Simulation summary

Compound, Case, Functional, Remark, Energy of the crystal that it was cut from relative to the bulk monoclinic (P21/c) phase [meV per cation]
a free-standing (101) film of 8 cation layers cut from polar orthorhombic (Pca21) HfO2, "polar axis c, with 5 H2O taken up on each face per 36 Å² cell", PBEsol on r²SCAN+rVV10 geometries, not checked against measurements, 60.0
free-standing (011) slab of polar orthorhombic (Pca21) Hf₀.₅Zr₀.₅O₂ with 5 cation layers, "polar axis along c, alternating Hf and Zr planes, clean surfaces", HSE06 on r²SCAN+rVV10 geometries, not checked against measurements, 66.5
T-phase (P42/nmc) ZrO₂ (001) film with 6 layers of metal ions and vacuum on both sides, "orientation given for a 3.6 × 3.6 × 5.2 Å bulk cell, each surface carrying 2 adsorbed HF per 26 Å²", HSE06 on r²SCAN+rVV10 geometries, not checked against measurements, 95.3